Calculated properties

1. tetragonal Mn$_{4}$PbGe [P4/nmm]: r²SCAN magnetic moment 0.12 Bohr magnetons per atom
2. rhombohedral KBiO$_{3}$ [R$\bar{3}$]: r2SCAN+rVV10 magnetic moment 0.00 Bohr magnetons per atom
3. monoclinic LaY$_{5}$W$_{4}$Sb$_{2}$O$_{24}$ [P2]: GGA-PBEsol magnetic moment 0.00 Bohr magnetons per atom
4. trigonal Na$_{2}$MgSbBr [P$\bar{3}$m1]: optB86b-vdW magnetic moment 0.00 Bohr magnetons per atom
5. orthorhombic LaTe$_{3}$ [Cmcm]: r2SCAN+D4 magnetic moment 0.00 Bohr magnetons per atom
6. tetragonal La$_{5}$Pt$_{14}$B$_{6}$ [P4/mmm]: r²SCAN magnetic moment 0.00 Bohr magnetons per atom
7. rhombohedral Ba$_{3}$Cd$_{2}$As$_{2}$S$_{2}$ [R$\bar{3}$m]: r2SCAN+rVV10 magnetic moment 0.00 Bohr magnetons per atom
8. BiInF8 [C2/c]: HSE06+D3 magnetic moment 0.00 Bohr magnetons per atom
9. trigonal ThMg$_{2}$P$_{2}$ [P$\bar{3}$m1]: r²SCAN magnetic moment 0.00 Bohr magnetons per atom
10. Ti6Pt7Ge3As4 [R3]: r²SCAN magnetic moment 0.00 Bohr magnetons per atom
11. Ca2Ir2Sn [C2/c]: r²SCAN magnetic moment 0.00 Bohr magnetons per atom
12. monoclinic Y$_{2}$AlCrO$_{6}$ [P2$_{1}$/c]: r2SCAN+U (remark: the magnetic order is undecided) magnetic moment 0.00 Bohr magnetons per atom
13. monoclinic CsK(SH)(SeH) [P2$_{1}$]: r2SCAN+rVV10 magnetic moment 0.00 Bohr magnetons per atom
14. monoclinic Hf$_{2}$Te$_{11}$ [C2/m]: r2SCAN+D4 magnetic moment 0.00 Bohr magnetons per atom
15. tetragonal AgGa$_{5}$Se$_{8}$ [I$\bar{4}$]: r2SCAN+rVV10 magnetic moment 0.00 Bohr magnetons per atom
16. triclinic Cd$_{15}$Ga$_{16}$GeO$_{16}$N$_{16}$ [P1]: HSE magnetic moment 0.00 Bohr magnetons per atom
17. rhombohedral PbNi$_{37}$O$_{38}$ [R$\bar{3}$]: r2SCAN+U magnetic moment 0.03 Bohr magnetons per atom
18. cubic MgNi$_{2}$Ga [Fm$\bar{3}$m]: r²SCAN magnetic moment 0.00 Bohr magnetons per atom
19. tetragonal FeOsAl$_{4}$ [I4$_{1}$/amd]: r²SCAN magnetic moment 0.00 Bohr magnetons per atom
20. Ti6Ni17Ge4Si3 [Fmm2]: r²SCAN magnetic moment 0.00 Bohr magnetons per atom
21. orthorhombic Cr$_{4}$C$_{3}$N [Pmm2]: r²SCAN magnetic moment 0.00 Bohr magnetons per atom
22. Li3PtAg5Sn3 [P3m1]: r²SCAN magnetic moment 0.00 Bohr magnetons per atom
23. monoclinic Tb$_{2}$NBr$_{3}$ [C2/m]: r2SCAN+rVV10 (remark: 4f moments left out) magnetic moment 0.00 Bohr magnetons per atom
24. tetragonal Li$_{2}$Hg$_{3}$Cd$_{6}$SnTe$_{4}$Se$_{8}$ [P$\bar{4}$]: r2SCAN+rVV10 magnetic moment 0.00 Bohr magnetons per atom